Calculated properties

Compound, Case, Functional, Remark, Result
O vacancy near the interface of a SiO₂ layer on top of Si₃N₄, "distance to interface 1 = 0.2 Å, in a-Si₃N₄, Si coordination number 2", TASK, one site in one model; one charge is only metastable; the defect moves or rebonds away from this site; the same calculation in HSE06 missed its lab check, +1/0 trap level above the valence band edge of amorphous Si₃N₄ -1.13 eV
N vacancy near the interface of a Si₃N₄ layer on the polar faces of GaN, "3.3 Å into the GaN from interface 2 (N-face (0001̄) GaN against Si₃N₄), site bonded to 4 Ga", HSE06, one site in one model; a metastable level; this method missed its lab check, "+2/+1 trap level above the valence band edge of amorphous Si₃N₄ 0.37 eV; trap depth below the conduction band of amorphous Si₃N₄, +2/+1 transition 4.08 eV"